r²SCAN gives Sc₃Pd₄Cd (R3̄m, #166) a colour CIELAB (L*) of 70, a colour CIELAB (a*) of 3, a colour CIELAB (b*) of 15 and a colour CIELAB (C*) of 15.
r²SCAN predicts that Y₄RhS₃ (Cmmm, #65) has a colour CIELAB (L*) of 65, a colour CIELAB (a*) of -8, a colour CIELAB (b*) of -3 and a colour CIELAB (C*) of 9.
r²SCAN predicts that SrCa2Mg (P4/mmm) has a colour CIELAB (L*) of 87, a colour CIELAB (a*) of 0.00, a colour CIELAB (b*) of 14 and a colour CIELAB (C*) of 14.
r²SCAN predicts that Mg8Pd2Sn (Imm2) has a colour CIELAB (L*) of 88, a colour CIELAB (a*) of -3, a colour CIELAB (b*) of 0.00 and a colour CIELAB (C*) of 3.